First-principles data

| crystal | case | functional | remark | passivation reaction energy (negative if exothermic) exchanging atoms with N2 molecules and Si (Fermi level at mid-gap of Si0.5Ge0.5) [eV] |
|---|---|---|---|---|
| Si dangling bond (backed by two Si and one Ge) with N in place of the Si near the interface of HfO2/SiO2 on Si0.5Ge0.5(001) strained to Si | 0.6 Å into the Si0.5Ge0.5 from interface 1, the upper (001) face of Si0.5Ge0.5 against SiO2 | hybrid DFT (HSE06) | one site in one model; not checked against measurements | -0.01 |